| Formula | Case | Theory | Remark | Result |
|---|---|---|---|---|
| calcium- and silicon-codoped wurtzite GaN, with 8.33% and 8.33% of cation sites occupied, respectively | (0001) film at 0% biaxial strain, one quasi-random Ga40Ca4Si4N48 cell, single domain | r2SCAN+rVV10 | not checked against measurements | piezoelectric constant e33 0.80 C/m²; piezoelectric constant e31 -0.40 C/m²; piezoelectric constant e15 -0.35 C/m²; piezoelectric constant e31,f of a clamped film -0.65 C/m² |
| aluminum-substituted ZrO$_{2}$ in the ferroelectric o-phase (Pca21) with a cation doping level of 6.25%, a compensating vacancy concentration of 1.56% of O sites and sequential dopant filling of adjacent (001) cation layers | stress-free, Zr30Al2O63 cell, single domain, axis 1 the long one and 3 along the polarization as counted from fluorite | DFT (PBEsol) | not checked against measurements | piezoelectric constant e33 -1.41 C/m²; piezoelectric constant e31 -1.68 C/m²; piezoelectric constant e32 -1.63 C/m²; piezoelectric constant e15 -0.25 C/m²; piezoelectric constant e24 0.76 C/m² |
| Sn-doped polar orthorhombic ZrO$_{2}$ (Pca2₁) with Sn on 6.25% of cation sites | (111) film at +2% biaxial strain, one quasi-random Zr30Sn2O64 cell, single domain, axis 1 the long one and 3 along the polarization as counted from fluorite | DFT (PBEsol) | not checked against measurements | piezoelectric constant e33 -1.97 C/m²; piezoelectric constant e31 -3.12 C/m²; piezoelectric constant e32 -2.32 C/m²; piezoelectric constant e15 -0.47 C/m²; piezoelectric constant e24 0.70 C/m² |
| strontium- and titanium-codoped wurtzite GaN, with 25% and 25% of cation sites occupied, respectively | stress-free, one quasi-random Ga24Sr12Ti12N48 cell, single domain | DFT (r2SCAN) | not checked against measurements | piezoelectric constant e33 1.09 C/m²; piezoelectric constant e31 -0.31 C/m²; piezoelectric constant e15 -0.24 C/m²; piezoelectric constant e31,f of a clamped film -0.84 C/m² |
| Pca2_1 HfO$_{2}$:Ca with 3.12% Ca on the cation sublattice and 1.56% compensating plus 3.12% uncompensated V_O on the O sublattice | stress-free, one quasi-random Hf31CaO61 cell, single domain, axis 1 the long one and 3 along the polarization as counted from fluorite | hybrid DFT (HSE06) | not checked against measurements | piezoelectric constant e33 -1.31 C/m²; piezoelectric constant e31 -1.51 C/m²; piezoelectric constant e32 -1.26 C/m²; piezoelectric constant e15 -0.26 C/m²; piezoelectric constant e24 0.48 C/m² |
| Hf$_{0.25}$Zr$_{0.75}$O$_{2}$:Ca (Pca2₁, 6.25% cation-site substitution, 3.12% of O sites vacant for charge balance) | stress-free, one quasi-random Zr23Hf7Ca2O62 cell, single domain, axis 1 the long one and 3 along the polarization as counted from fluorite | DFT (PBEsol) | not checked against measurements | piezoelectric constant e33 -1.15 C/m²; piezoelectric constant e31 -0.88 C/m²; piezoelectric constant e32 -1.57 C/m²; piezoelectric constant e15 -0.15 C/m²; piezoelectric constant e24 0.65 C/m² |
| wurtzite-type Zn$_{0.67}$Mg$_{0.33}$O containing Si at 4.17% of cation sites and charge-balancing cation vacancies at 4.17% of cation sites | stress-free, one quasi-random Zn28Mg16Si2O48 cell, single domain | DFT (PBEsol) | not checked against measurements | piezoelectric constant e33 1.41 C/m²; piezoelectric constant e31 -0.53 C/m²; piezoelectric constant e15 -0.42 C/m²; piezoelectric constant e31,f of a clamped film -1.29 C/m² |
| HfO$_{2}$:La (Pca2₁, 6.25% cation-site substitution, 1.56% of O sites vacant for charge balance) | (111) film at +3% biaxial strain, one quasi-random Hf30La2O63 cell, single domain, axis 1 the long one and 3 along the polarization as counted from fluorite | r2SCAN+rVV10 | not checked against measurements | piezoelectric constant e33 -2.44 C/m²; piezoelectric constant e31 -4.88 C/m²; piezoelectric constant e32 -3.13 C/m²; piezoelectric constant e15 -0.71 C/m²; piezoelectric constant e24 0.58 C/m² |
| Pca2_1 HfO$_{2}$:Mg with 3.12% Mg on the cation sublattice and 1.56% compensating plus 1.56% uncompensated V_O on the O sublattice | stress-free, one quasi-random Hf31MgO62 cell, single domain, axis 1 the long one and 3 along the polarization as counted from fluorite | DFT (r2SCAN) | not checked against measurements | piezoelectric constant e33 -1.23 C/m²; piezoelectric constant e31 -1.58 C/m²; piezoelectric constant e32 -1.33 C/m²; piezoelectric constant e15 -0.27 C/m²; piezoelectric constant e24 0.63 C/m² |
| polar Pca2₁ HfO$_{2}$ with cation-site fractions of 3.12% Ba and 3.12% W | stress-free, one quasi-random Hf30BaWO64 cell, single domain, axis 1 the long one and 3 along the polarization as counted from fluorite | DFT (r2SCAN) | not checked against measurements | piezoelectric constant e33 -1.64 C/m²; piezoelectric constant e31 -2.93 C/m²; piezoelectric constant e32 -1.64 C/m²; piezoelectric constant e15 -0.41 C/m²; piezoelectric constant e24 0.67 C/m² |
| Al,F-codoped polar orthorhombic Hf$_{0.5}$Zr$_{0.5}$O$_{2}$ (Pca2₁) with Al on 6.25% of cation sites and F on 3.12% of anion sites | stress-free, one quasi-random Hf15Zr15Al2O62F2 cell, single domain, axis 1 the long one and 3 along the polarization as counted from fluorite | DFT (LDA) | not checked against measurements | piezoelectric constant e33 -1.58 C/m²; piezoelectric constant e31 -1.63 C/m²; piezoelectric constant e32 -1.63 C/m²; piezoelectric constant e15 -0.28 C/m²; piezoelectric constant e24 0.68 C/m² |
| polar orthorhombic (Pca21) ZrO2 with Nd on 6.25% of the cation sites and compensating vacancies on 1.56% of the O sites | (111) film at -2% biaxial strain, one quasi-random Zr30Nd2O63 cell, single domain, axis 1 the long one and 3 along the polarization as counted from fluorite | r2SCAN+rVV10 | not checked against measurements; functionals disagree widely | piezoelectric constant e33 -1.89 C/m² |
| calcium- and silicon-codoped wurtzite GaN, with 16.7% and 16.7% of cation sites occupied, respectively | (0001) film at 0% biaxial strain, one quasi-random Ga32Ca8Si8N48 cell, single domain | DFT (r2SCAN) | not checked against measurements | piezoelectric constant e33 0.59 C/m²; piezoelectric constant e31 -0.45 C/m²; piezoelectric constant e15 -0.29 C/m²; piezoelectric constant e31,f of a clamped film -0.65 C/m² |
| polar orthorhombic (Pca21) ZrO2 with Pr on 12.5% of the cation sites and compensating vacancies on 3.12% of the O sites | stress-free, one quasi-random Zr28Pr4O62 cell, single domain, axis 1 the long one and 3 along the polarization as counted from fluorite | hybrid DFT (HSE06) | not checked against measurements; the polar phase is strongly distorted | piezoelectric constant e33 -0.21 C/m²; piezoelectric constant e31 -0.50 C/m²; piezoelectric constant e32 -0.66 C/m²; piezoelectric constant e15 0.10 C/m²; piezoelectric constant e24 0.72 C/m² |
| vacancy-compensated, anion-doped Pca2₁ HfO$_{2}$ with N on 3.12% of anion sites and 1.56% of O sites empty | (001) film at -2% biaxial strain, Hf32O61N2 cell, single domain, axis 1 the long one and 3 along the polarization as counted from fluorite | r2SCAN+rVV10 | not checked against measurements | piezoelectric constant e33 -0.54 C/m²; piezoelectric constant e31 -0.72 C/m²; piezoelectric constant e32 -1.34 C/m²; piezoelectric constant e15 0.01 C/m²; piezoelectric constant e24 0.75 C/m² |
| calcium- and germanium-codoped wurtzite GaN, with 4.17% and 4.17% of cation sites occupied, respectively | stress-free, one quasi-random Ga44Ca2Ge2N48 cell, single domain | DFT (LDA) | not checked against measurements | piezoelectric constant e33 0.84 C/m²; piezoelectric constant e31 -0.46 C/m²; piezoelectric constant e15 -0.34 C/m²; piezoelectric constant e31,f of a clamped film -0.69 C/m² |
| Sc,H-codoped polar orthorhombic Hf$_{0.5}$Zr$_{0.5}$O$_{2}$ (Pca2₁) with Sc on 6.25% of cation sites and H on 3.12% of anion sites | stress-free, one quasi-random Hf15Zr15Sc2O62H2 cell, single domain, axis 1 the long one and 3 along the polarization as counted from fluorite | hybrid DFT (HSE06) | not checked against measurements | piezoelectric constant e33 -1.18 C/m²; piezoelectric constant e31 -1.76 C/m²; piezoelectric constant e32 -1.51 C/m²; piezoelectric constant e15 -0.30 C/m²; piezoelectric constant e24 0.50 C/m² |
| polar orthorhombic (Pca21) HfO2 with Na on 6.25% of the cation sites and compensating vacancies on 4.69% of the O sites | stress-free, one quasi-random Hf30Na2O61 cell, single domain, axis 1 the long one and 3 along the polarization as counted from fluorite | DFT (PBEsol) | not checked against measurements; functionals disagree widely | piezoelectric constant e33 -0.06 C/m² |
| polar Pca2₁ Hf$_{0.5}$Zr$_{0.5}$O$_{2}$ with cation-site fractions of 6.25% Ga and 6.25% P | stress-free, one quasi-random Hf14Zr14Ga2P2O64 cell, single domain, axis 1 the long one and 3 along the polarization as counted from fluorite | DFT (LDA) | not checked against measurements; functionals disagree widely | piezoelectric constant e33 -0.78 C/m² |
| Gd,F-codoped polar orthorhombic Hf$_{0.5}$Zr$_{0.5}$O$_{2}$ (Pca2₁) with Gd on 12.5% of cation sites and F on 6.25% of anion sites | stress-free, one quasi-random Hf14Zr14Gd4O60F4 cell, single domain, axis 1 the long one and 3 along the polarization as counted from fluorite | DFT (r2SCAN) | not checked against measurements | piezoelectric constant e33 -1.27 C/m²; piezoelectric constant e31 -1.50 C/m²; piezoelectric constant e32 -1.40 C/m²; piezoelectric constant e15 -0.22 C/m²; piezoelectric constant e24 0.64 C/m² |
| sodium- and boron-codoped wurtzite ZnO, with 16.7% and 16.7% of cation sites occupied, respectively | stress-free, one quasi-random Zn32Na8B8O48 cell, single domain | r2SCAN+rVV10 | not checked against measurements | piezoelectric constant e33 1.33 C/m²; piezoelectric constant e31 -0.25 C/m²; piezoelectric constant e15 -0.35 C/m²; piezoelectric constant e31,f of a clamped film -0.90 C/m² |
| Si-doped polar orthorhombic Hf$_{0.75}$Zr$_{0.25}$O$_{2}$ (Pca2₁) with Si on 6.25% of cation sites | stress-free, one quasi-random Hf23Zr7Si2O64 cell, single domain, axis 1 the long one and 3 along the polarization as counted from fluorite | r2SCAN+rVV10 | not checked against measurements | piezoelectric constant e33 -2.10 C/m²; piezoelectric constant e31 -2.48 C/m²; piezoelectric constant e32 -1.63 C/m²; piezoelectric constant e15 -0.57 C/m²; piezoelectric constant e24 0.77 C/m² |
| polar orthorhombic (Pca21) HfO2 with La on 3.12% of the cation sites and H on 1.56% of the anion sites | stress-free, one quasi-random Hf31LaO63H cell, single domain, axis 1 the long one and 3 along the polarization as counted from fluorite | DFT (PBEsol) | not checked against measurements | piezoelectric constant e33 -1.36 C/m²; piezoelectric constant e31 -1.56 C/m²; piezoelectric constant e32 -1.38 C/m²; piezoelectric constant e15 -0.24 C/m²; piezoelectric constant e24 0.64 C/m² |